| Crystal | Space group | Method | Result |
|---|---|---|---|
| CaYCuSeS₂ | Cmcm, #63 | r²SCAN | m_e* along a 0.39 m_0; effective electron mass in the c direction 1.2 m_0; m_e*[010] 2.0 m_0 |
| KAlH₄P₄O₁₄ | P-1, #2 | r2SCAN+rVV10 | electron effective mass along an axis tilted 24 degrees from [01−1] 0.50 m_0; m_e* at 28° from the (100) plane normal 0.53 m_0; electron effective mass along an axis tilted 8 degrees from [101] 0.56 m_0 |
| Rb₂Hg₂PdCl₈ | C2/m, #12 | r2SCAN+rVV10 | m_e*[010] 0.91 m_0; m_e* at 3° from the (100) plane normal 14 m_0 |
| NiAu₂F₈ | C2, #5 | r2SCAN+U+rVV10 | m_e* along a 1.3 m_0; m_e*[010] 2.3 m_0 |
| K₆OBr₂Cl₂ | C2/m, #12 | r2SCAN+rVV10 | m_e*[010] 0.53 m_0; electron effective mass at 9° from the a axis 0.58 m_0; m_e* (9° from c*) 0.63 m_0 |
| CsCu₅Se₃ | Pmma, #51 | r²SCAN | effective electron mass in the c direction 0.29 m_0; m_e* along a 0.37 m_0; m_e*[010] 0.83 m_0 |
| Li₃TaO₄ (lithium orthotantalate) | Pmn2₁, #31 | r²SCAN | m_e* along a 0.64 m_0; effective electron mass in the c direction 0.68 m_0; m_e*[010] 0.83 m_0 |
| Sr₂NiPaO₆ | C2/m, #12 | r2SCAN+U | m_e*[010] 0.37 m_0; effective electron mass in the c direction 0.64 m_0 |
| C8H8N4O2S | Cc | r2SCAN+rVV10 | effective electron mass in the c direction 3.2 m_0; m_e*[010] 9.2 m_0; m_e* (⊥ bc) 27 m_0 |
| PSI | P212121 | r2SCAN+rVV10 | m_e* along a 1.3 m_0; effective electron mass in the c direction 1.6 m_0; m_e*[010] 11 m_0 |
| PbBi2CdO6 | R3 | r²SCAN | electron effective mass in the ab plane 4.7 m_0; effective electron mass in the c direction 1.4 m_0 |
| CeY3S6 | P21/m | r²SCAN | m_e*[010] 0.52 m_0; m_e* (5° from c*) 0.95 m_0; electron effective mass at 5° from the a axis 1.7 m_0 |